Compound; Case; Method; Instantaneous Ek of H in the surface-normal direction at 83.64 fs [eV]
initially clean asymmetric-dimer Si(100)-p(2×2) with HCl added to a coverage of 5.1 × 10¹⁴ cm⁻²; recoil ejection of H from the surface, kick along the outward normal to the H atom, which has 1 H-Si bond to the surface and lies 0.81 Å below the highest atom, 1.18 nm² cell at 0 K, one trajectory after a recoil of 3.906 eV; r2SCAN molecular dynamics; 0.12